Calculated properties

Q: What does r²SCAN+rVV10 give for a freestanding ZrO2 membrane with (-111) faces and 6 cation layers, derived from the monoclinic P21/c polymorph (bare slab, 2 Ga_Zr + 1 V_O per 44 Å² cell, Ga in the topmost cation layer) (remark: not checked against measurements)?
A: The average effective coordination number of Ga is 4.3, the ⟨d_bond⟩ of Ga is 1.932 Å, the avg. Ga partial charge (Bader) is 1.92 e, the d_min(Ga–Ga) is 3.21 Å, the minimum distance between Ga and the oxygen vacancy is 2.27 Å and the avg. bond-vector change (far from dopants) is 0.05 Å.